First-principles data

| Compound | Theory | net change in energy since the start [eV] |
|---|---|---|
| Si: the Si(001) surface with 2 F added, structure b76416 | r²SCAN | -0.53 |
| GaN: GaN with 4 H added, structure f13098 | PBEsol | -3.60 |
| HfO2: the (−111) surface of monoclinic HfO2 with 1 N, 1 O and 2 H added, structure 5c33ff | r²SCAN | -5.16 |
| SiO2: α-quartz with 2 C, 1 O and 2 H added, structure 90395c | PBEsol | -5.57 |
| BN: monolayer hexagonal BN with 3 C added and 2 N removed, structure 8a206b | PBEsol | 0.59 |
| AlN: AlN with 1 Sc and 2 H added, and 1 Al removed, in charge state +2, structure b974f4 | PBEsol | -0.04 |
| TiN: the TiN(001) surface with 1 O and 2 H added, and 1 Ti removed, structure 684651 | PBEsol | 0.53 |
| SiC: 4H-SiC with 3 C added and 1 Si removed, structure af63c3 | PBEsol | -4.39 |